Computed values

With LDA, we obtain for VS2 (space group Imma) a density of states within about 0.2 eV of the Fermi level of 0.544 states/eV per atom, a spin polarisation near the Fermi level of 33.39 % and a largest spin moment on one atom of 0.929 μB. With r2SCAN, we obtain for CuAgInSn (space group P3m1) ((10-10) biaxial strain, ε∥ = +3%, ε⊥ = 0) a density of states within about 0.2 eV of the Fermi level of 0.376 states/eV per atom and a mean Fermi velocity of 9.561 10⁵ m/s. With revPBE, we obtain for beta-Ni3Sb a density of states within about 0.2 eV of the Fermi level of 0.704 states/eV per atom and a mean Fermi velocity of 4.933 10⁵ m/s. With SCAN, we obtain for FeCoPtNi (space group Pmmm) (-0.8% biaxial strain in the (001) plane) a density of states within about 0.2 eV of the Fermi level of 0.439 states/eV per atom, a mean Fermi velocity of 4.948 10⁵ m/s, a spin polarisation near the Fermi level of -28.07 % and a largest spin moment on one atom of 3.201 μB.